First-principles data

Formula	Symmetry	System	experiment	Method	Remark	Magnetic moment [μB per atom]
cubic spinel copper chromite	-	-	CuCr2O4 (tetragonally distorted normal spinel, I41/amd): saturation moment per atom = 0.071 μB	WC	-	0.71
NiBe3KF9	P-6c2, hexagonal	-	-	DFT-r2SCAN	-	0.14
ordered FeGe0.25Si0.75	R3, rhombohedral	-	-	AM05	-	0.05
Sn2Co2Cu3Ag	Amm2, orthorhombic	-	-	DFT (LDA)	-	0.09
MnTiO3	R3c, rhombohedral	-	-	SCAN	not the ground state	1.00
D03 GaFe3	-	-	-	AM05	-	1.48
spinel cobalt rhodite	-	under biaxial strain of -1.5% in the (001) plane	-	DFT-PBE	-	0.43
MnCoNi2B2	Fmm2	-	-	DFT-r2SCAN	-	0.76
rutile manganese dioxide	-	ε_[001] = -1%, uniaxial	-	DFT-PBEsol	-	0.00
trirutile Cr2TeO6	-	-	-	DFT-HSE06	not the ground state	0.67
CuAu-I-type MnNi	-	-	-	DFT-PBE	-	2.19
Mn2CoNi	Pmmm	+2% biaxial strain in the (001) plane	-	AM05	-	0.00
VS2 (vanadium disulfide)	P-3m1, trigonal	using the HfS2 cell parameters	-	DFT-PBEsol	-	0.35
CoMn4Li7O12	C2, monoclinic	-	-	PBE0	not the ground state	0.58
CoCl2 (cobalt chloride)	C2/m, monoclinic	-	-	rev-vdW-DF2	not the ground state	0.00
MnCuPO4	Cmcm, orthorhombic	-	-	PBE+U	-	0.00
Rb2MoCl6	Fm-3m	-	-	HSEsol	-	0.22
FeCr5Se3Te3	P3m1, trigonal	under biaxial strain of -1% in the (0001) plane	-	DFT-PBE	-	1.53
SnVS4	P3m1, trigonal	under biaxial strain of -1% in the (0001) plane	-	DFT (LDA)	-	0.17
Ba2SiVS6	P-3m1, trigonal	-	-	DFT (LDA)	-	0.10
NbMn2	P63/mmc	-1.5% uniaxial strain along [11-20], other dimensions held	-	DFT-PBE	-	0.18
CaFeO2	P4/mmm	-	-	DFT-PBE	-	0.74
ErCoAgB2	I-4m2	-	-	DFT-r2SCAN	-	0.81
CrWAs2Cl2	P-6m2, hexagonal	-	-	LDA (VWN)	-	0.00